We ran DFT-r2SCAN on Ag2CuSbS4 [I-42m] and found that its average linear thermal expansion coefficient at 300 K is 8.1 ppm/K, its average linear thermal expansion coefficient between 300 and 1000 K is 8.9 ppm/K, its mean linear CTE at 300 K (full QHA) is 8.6 ppm/K, its electronic contribution to the CTE is 0.1 ppm/K, its thermodynamic Gruneisen parameter (300 K) is 0.84 and its isochoric temperature derivative of pressure at 300 K is 1.5 MPa/K.

We ran DFT-r2SCAN on Mn3Al10 [P63/mmc] and found that its average linear thermal expansion coefficient at 300 K is 13.7 ppm/K, its average linear thermal expansion coefficient between 300 and 1000 K is 15.0 ppm/K, its mean linear CTE at 300 K (full QHA) is 14.7 ppm/K, its electronic contribution to the CTE is 0.1 ppm/K, its thermodynamic Gruneisen parameter (300 K) is 1.62 and its isochoric temperature derivative of pressure at 300 K is 4.0 MPa/K.